Be2CuAlTe4 (I-42m, no. 121); GGA-PBEsol; atomic volume 24 Å³/atom
Ni5Ge (Cmmm); GGA-PBEsol; longitudinal wave velocity of the polycrystalline aggregate 5.939 km s⁻¹; aggregate shear-wave velocity VS 2.967 km s⁻¹; ΘD (elastic) 449.2 K
NbSe2Cl2 (C2/m); r2SCAN+D3(BJ) (remark: without LO-TO splitting); ω_max(Γ) 354 cm-1
LiCaAs (P63/mmc, no. 194); PET-OMat-S (machine-learned potential) (remark: without LO-TO splitting); ω_max(Γ) 422 cm-1